Relaxed structures from a DFT study of CH3NC(CH3)NCH2 adsorbed on Al-terminated Ni2Al3(10-11)

They can include metastable forms and reference structures, such as a clean host or a free molecule. Learned potentials proposed many of the starting structures, and made any amorphous part.

A slab (Al60C4H8N2Ni30), relaxed in rev-vdW-DF2 with the first 50 atoms held:
104
Lattice="11.7163 0 0 -5.5533 10.3166 0 0 0 27.5" pbc="T T F"
Al 5.361 1.13 6
Al 1.908 3.193 6
Al -1.546 5.256 6
Al 6.716 7.32 6
Al 3.262 9.383 6
Al 2.685 0.572 6.108
Al 8.154 1.882 6.054
Al -0.769 2.635 6.108
Al 4.7 3.946 6.054
Al 7.493 4.698 6.108
Al 1.246 6.009 6.054
Al 4.039 6.762 6.108
Al -2.208 8.072 6.054
Al 0.585 8.825 6.108
Al 6.055 10.136 6.054
Ni 9.837 0.777 7.418
Ni 6.383 2.841 7.418
Ni 2.929 4.904 7.418
Ni -0.524 6.967 7.418
Ni -3.978 9.031 7.418
Ni 7.162 0.221 7.528
Ni 3.708 2.284 7.528
Ni 0.254 4.348 7.528
Ni -3.2 6.411 7.528
Ni 5.063 8.474 7.528
Al 2.598 0.427 8.839
Al -0.856 2.49 8.839
Al 7.407 4.553 8.839
Al 3.953 6.617 8.839
Al 0.499 8.68 8.839
Al 5.391 1.179 8.892
Al 8.184 1.932 8.946
Al 1.937 3.243 8.892
Al 4.73 3.995 8.946
Al -1.517 5.306 8.892
Al 1.276 6.059 8.946
Al 6.746 7.369 8.892
Al -2.178 8.122 8.946
Al 3.292 9.433 8.892
Al 6.085 10.185 8.946
Ni 7.074 0.074 10.257
Ni 3.62 2.138 10.257
Ni 0.166 4.201 10.257
Ni -3.287 6.264 10.257
Ni 4.975 8.328 10.257
Ni 0.945 1.582 10.366
Ni 9.207 3.645 10.366
Ni 5.753 5.708 10.366
Ni 2.299 7.771 10.366
Ni -1.155 9.835 10.366
Al 8.095 1.805 11.648
Al 4.639 3.889 11.63
Al -2.225 7.993 11.626
Al 6.014 10.049 11.648
Al 2.616 0.439 11.707
Al -0.832 2.53 11.725
Al 7.405 4.572 11.705
Al -1.501 5.354 11.748
Al 1.187 5.912 11.682
Al 3.329 9.489 11.718
Al 5.399 1.242 11.761
Al 1.969 3.278 11.754
Al 3.986 6.666 11.762
Al 6.796 7.41 11.75
Al 0.534 8.739 11.776
Ni 9.884 0.856 13.225
Ni 0.829 1.399 13.206
Ni 9.101 3.458 13.2
Ni 2.94 4.988 13.241
Ni -0.449 7.021 13.231
Ni 2.204 7.597 13.177
Ni -1.267 9.628 13.25
Ni 6.438 2.937 13.265
Ni 5.61 5.511 13.264
Ni -3.924 9.127 13.257
Al 4.453 3.57 14.349
Al -2.419 7.683 14.339
Al 2.759 0.718 14.433
Al 5.422 1.066 14.447
Al 8.01 1.616 14.438
Al 1.771 3.268 14.439
Al 7.595 4.845 14.419
Al -1.414 5.178 14.424
Al 6.623 7.352 14.423
Al 3.242 9.355 14.367
Al 5.887 9.887 14.443
Al -0.789 2.608 14.521
Al 1.205 5.939 14.664
Al 3.976 6.666 14.666
Al 0.524 8.756 14.69
N 1.467 6.81 16.386
N 3.718 6.342 16.567
C 0.521 7.924 16.577
H 5.661 5.596 16.798
H -0.487 7.559 16.845
C 2.569 6.746 17.138
C 4.844 5.981 17.425
H 0.863 8.624 17.352
H 5.239 6.845 17.988
H 4.573 5.189 18.143
C 2.546 7.161 18.584
H 3.128 8.084 18.747
H 1.52 7.321 18.931
H 3.008 6.38 19.204

A slab (Al60C4H8N2Ni30), relaxed in rev-vdW-DF2 with the first 50 atoms held:
104
Lattice="11.7163 0 0 -5.5533 10.3166 0 0 0 27.5" pbc="T T F"
Al 5.361 1.13 6
Al 1.908 3.193 6
Al -1.546 5.256 6
Al 6.716 7.32 6
Al 3.262 9.383 6
Al 2.685 0.572 6.108
Al 8.154 1.882 6.054
Al -0.769 2.635 6.108
Al 4.7 3.946 6.054
Al 7.493 4.698 6.108
Al 1.246 6.009 6.054
Al 4.039 6.762 6.108
Al -2.208 8.072 6.054
Al 0.585 8.825 6.108
Al 6.055 10.136 6.054
Ni 9.837 0.777 7.418
Ni 6.383 2.841 7.418
Ni 2.929 4.904 7.418
Ni -0.524 6.967 7.418
Ni -3.978 9.031 7.418
Ni 7.162 0.221 7.528
Ni 3.708 2.284 7.528
Ni 0.254 4.348 7.528
Ni -3.2 6.411 7.528
Ni 5.063 8.474 7.528
Al 2.598 0.427 8.839
Al -0.856 2.49 8.839
Al 7.407 4.553 8.839
Al 3.953 6.617 8.839
Al 0.499 8.68 8.839
Al 5.391 1.179 8.892
Al 8.184 1.932 8.946
Al 1.937 3.243 8.892
Al 4.73 3.995 8.946
Al -1.517 5.306 8.892
Al 1.276 6.059 8.946
Al 6.746 7.369 8.892
Al -2.178 8.122 8.946
Al 3.292 9.433 8.892
Al 6.085 10.185 8.946
Ni 7.074 0.074 10.257
Ni 3.62 2.138 10.257
Ni 0.166 4.201 10.257
Ni -3.287 6.264 10.257
Ni 4.975 8.328 10.257
Ni 0.945 1.582 10.366
Ni 9.207 3.645 10.366
Ni 5.753 5.708 10.366
Ni 2.299 7.771 10.366
Ni -1.155 9.835 10.366
Al 8.102 1.814 11.63
Al 4.649 3.868 11.629
Al 1.204 5.921 11.63
Al -2.266 7.988 11.65
Al 2.606 0.432 11.704
Al -0.85 2.503 11.695
Al 7.419 4.584 11.714
Al 0.517 8.685 11.705
Al 3.301 9.514 11.718
Al 6.002 10.033 11.691
Al 5.41 1.217 11.771
Al 1.955 3.272 11.762
Al -1.487 5.344 11.773
Al 3.983 6.682 11.77
Al 6.779 7.409 11.781
Ni 0.847 1.408 13.194
Ni 9.076 3.471 13.196
Ni 2.964 4.948 13.223
Ni 5.626 5.558 13.204
Ni 2.187 7.539 13.233
Ni -1.231 9.648 13.173
Ni 9.937 0.87 13.27
Ni 6.456 2.898 13.254
Ni -0.497 7.064 13.274
Ni -3.964 9.122 13.285
Al 3.431 9.266 14.343
Al 2.757 0.612 14.441
Al 8.001 1.51 14.381
Al -0.715 2.781 14.415
Al 4.561 3.654 14.375
Al 1.022 5.664 14.376
Al -2.39 7.862 14.431
Al 0.701 8.922 14.439
Al 5.366 1.099 14.482
Al 1.936 3.147 14.458
Al 7.476 4.765 14.464
Al -1.644 5.288 14.479
Al 6.628 7.37 14.541
Al 3.918 6.577 14.672
Al 6.024 10.073 14.67
N 5.802 7.632 16.296
C 4.729 6.642 16.544
N 6.232 9.884 16.588
H 5.147 5.66 16.834
H 0.585 1.575 16.888
C 5.9 8.694 17.109
H 4.035 6.979 17.328
C 0.349 0.685 17.487
H 1.219 0.486 18.136
H 11.2 0.929 18.128
C 5.59 8.567 18.576
H 4.648 9.079 18.836
H 5.512 7.515 18.869
H 6.386 9.04 19.168

A slab (Al60C4H8N2Ni30), relaxed in rev-vdW-DF2 with the first 50 atoms held:
104
Lattice="11.7163 0 0 -5.5533 10.3166 0 0 0 27.5" pbc="T T F"
Al 5.361 1.13 6
Al 1.908 3.193 6
Al -1.546 5.256 6
Al 6.716 7.32 6
Al 3.262 9.383 6
Al 2.685 0.572 6.108
Al 8.154 1.882 6.054
Al -0.769 2.635 6.108
Al 4.7 3.946 6.054
Al 7.493 4.698 6.108
Al 1.246 6.009 6.054
Al 4.039 6.762 6.108
Al -2.208 8.072 6.054
Al 0.585 8.825 6.108
Al 6.055 10.136 6.054
Ni 9.837 0.777 7.418
Ni 6.383 2.841 7.418
Ni 2.929 4.904 7.418
Ni -0.524 6.967 7.418
Ni -3.978 9.031 7.418
Ni 7.162 0.221 7.528
Ni 3.708 2.284 7.528
Ni 0.254 4.348 7.528
Ni -3.2 6.411 7.528
Ni 5.063 8.474 7.528
Al 2.598 0.427 8.839
Al -0.856 2.49 8.839
Al 7.407 4.553 8.839
Al 3.953 6.617 8.839
Al 0.499 8.68 8.839
Al 5.391 1.179 8.892
Al 8.184 1.932 8.946
Al 1.937 3.243 8.892
Al 4.73 3.995 8.946
Al -1.517 5.306 8.892
Al 1.276 6.059 8.946
Al 6.746 7.369 8.892
Al -2.178 8.122 8.946
Al 3.292 9.433 8.892
Al 6.085 10.185 8.946
Ni 7.074 0.074 10.257
Ni 3.62 2.138 10.257
Ni 0.166 4.201 10.257
Ni -3.287 6.264 10.257
Ni 4.975 8.328 10.257
Ni 0.945 1.582 10.366
Ni 9.207 3.645 10.366
Ni 5.753 5.708 10.366
Ni 2.299 7.771 10.366
Ni -1.155 9.835 10.366
Al 4.654 3.863 11.641
Al 1.207 5.926 11.629
Al -2.272 7.994 11.641
Al 2.6 0.439 11.723
Al 5.402 1.233 11.73
Al 8.096 1.756 11.705
Al -0.838 2.495 11.712
Al 7.402 4.551 11.672
Al -1.481 5.348 11.733
Al 3.955 6.628 11.693
Al 0.528 8.735 11.727
Al 6.014 10.054 11.655
Al 1.961 3.28 11.778
Al 6.759 7.401 11.841
Al 3.338 9.467 11.777
Ni 9.111 3.479 13.116
Ni 0.837 1.386 13.232
Ni 6.46 2.885 13.194
Ni 5.642 5.56 13.209
Ni -0.453 7.041 13.192
Ni 2.178 7.611 13.186
Ni -1.262 9.637 13.19
Ni 9.839 0.905 13.339
Ni 3.001 4.989 13.276
Ni -3.952 9.104 13.342
Al 5.521 1.038 14.388
Al 4.586 3.626 14.385
Al 7.506 4.704 14.389
Al -1.562 5.254 14.399
Al 1.084 5.729 14.393
Al 4.094 6.961 14.397
Al -2.354 7.759 14.386
Al 5.778 9.759 14.377
Al 2.783 0.649 14.457
Al -0.719 2.736 14.453
Al 1.926 3.17 14.483
Al 0.529 8.761 14.544
Al 3.034 9.538 14.464
Al 6.743 7.229 14.736
Al 8.123 1.981 14.813
N 7.497 4.435 16.252
C 7.887 3.046 16.61
N 6.933 6.658 16.641
C 7.228 5.426 17.108
H 6.671 8.687 17.099
H 7.087 2.56 17.198
H 8.807 3.046 17.222
C 6.725 7.723 17.627
H 5.778 7.601 18.181
H -4.165 7.79 18.353
C 7.286 5.176 18.59
H 7.342 4.104 18.799
H 8.178 5.657 19.024
H 6.409 5.597 19.099

A slab (Al60C4H8N2Ni30), relaxed in rev-vdW-DF2 with the first 50 atoms held:
104
Lattice="11.7163 0 0 -5.5533 10.3166 0 0 0 27.5" pbc="T T F"
Al 5.361 1.13 6
Al 1.908 3.193 6
Al -1.546 5.256 6
Al 6.716 7.32 6
Al 3.262 9.383 6
Al 2.685 0.572 6.108
Al 8.154 1.882 6.054
Al -0.769 2.635 6.108
Al 4.7 3.946 6.054
Al 7.493 4.698 6.108
Al 1.246 6.009 6.054
Al 4.039 6.762 6.108
Al -2.208 8.072 6.054
Al 0.585 8.825 6.108
Al 6.055 10.136 6.054
Ni 9.837 0.777 7.418
Ni 6.383 2.841 7.418
Ni 2.929 4.904 7.418
Ni -0.524 6.967 7.418
Ni -3.978 9.031 7.418
Ni 7.162 0.221 7.528
Ni 3.708 2.284 7.528
Ni 0.254 4.348 7.528
Ni -3.2 6.411 7.528
Ni 5.063 8.474 7.528
Al 2.598 0.427 8.839
Al -0.856 2.49 8.839
Al 7.407 4.553 8.839
Al 3.953 6.617 8.839
Al 0.499 8.68 8.839
Al 5.391 1.179 8.892
Al 8.184 1.932 8.946
Al 1.937 3.243 8.892
Al 4.73 3.995 8.946
Al -1.517 5.306 8.892
Al 1.276 6.059 8.946
Al 6.746 7.369 8.892
Al -2.178 8.122 8.946
Al 3.292 9.433 8.892
Al 6.085 10.185 8.946
Ni 7.074 0.074 10.257
Ni 3.62 2.138 10.257
Ni 0.166 4.201 10.257
Ni -3.287 6.264 10.257
Ni 4.975 8.328 10.257
Ni 0.945 1.582 10.366
Ni 9.207 3.645 10.366
Ni 5.753 5.708 10.366
Ni 2.299 7.771 10.366
Ni -1.155 9.835 10.366
Al 8.137 1.803 11.626
Al 4.66 3.859 11.648
Al 1.187 5.931 11.648
Al -2.269 8.016 11.63
Al 1.974 3.299 11.719
Al 7.425 4.566 11.707
Al 3.977 6.657 11.725
Al 0.497 8.699 11.705
Al 3.308 9.481 11.748
Al 5.996 10.039 11.682
Al 2.632 0.476 11.762
Al 5.442 1.22 11.75
Al -0.821 2.549 11.776
Al -1.509 5.368 11.761
Al 6.777 7.404 11.754
Ni 9.912 0.831 13.231
Ni 0.849 1.407 13.177
Ni 2.976 4.982 13.225
Ni 5.637 5.525 13.206
Ni 2.193 7.584 13.201
Ni -3.968 9.114 13.241
Ni 6.438 2.937 13.257
Ni 9.095 3.437 13.25
Ni -0.47 7.063 13.265
Ni -1.298 9.637 13.264
Al 7.942 1.492 14.339
Al -2.455 7.695 14.348
Al 5.268 1.162 14.424
Al 1.887 3.164 14.368
Al 4.533 3.697 14.443
Al 7.568 4.844 14.432
Al -1.486 5.191 14.447
Al 1.102 5.742 14.438
Al 6.579 7.394 14.439
Al 0.687 8.972 14.419
Al 3.394 9.304 14.424
Al 4.019 6.734 14.521
Al 2.62 0.475 14.667
Al -0.831 2.565 14.691
Al 6.012 10.064 14.663
N 0.111 0.618 16.386
N 2.361 0.148 16.568
C -0.835 1.732 16.577
H 9.873 1.367 16.845
H -1.251 9.715 16.799
C 1.213 0.552 17.138
H -0.492 2.431 17.354
C -2.066 10.103 17.426
H 3.885 0.651 17.986
H -2.339 9.313 18.146
C 1.19 0.967 18.584
H 1.769 1.892 18.746
H 0.164 1.124 18.933
H 1.655 0.188 19.204
